1. Pt2AgGa2 in P4/mbm, (100) surface, 11.1 Å film: DFT (r2SCAN) surface energy σ 1.52 J/m^2